{"compound": "CrV3S6", "space_group": "P1, #1", "method": "DFT (r2SCAN)", "cell volume per atom [Å³ per atom]": 17}